We ran DFT (r2SCAN) on Tl<sub>2</sub>MnCl<sub>2</sub>Br<sub>4</sub> (I4/mmm) and found that its formation energy per atom is -1.11 eV/atom.

When Pt5Ni4Cu (P4/mmm) is calculated with DFT (r2SCAN), the formation energy per atom is -0.14 eV/atom.